Computed values

## GaBAl₆N₈ in Cm, No. 8
PET-OMAD-S (machine-learned potential) results
remark: doubtful: the cell and its end members may not have kept one structure
alloy formation enthalpy from the Cm parent compounds GaAl₃N₄ and BAl₃N₄: 10.25 meV/atom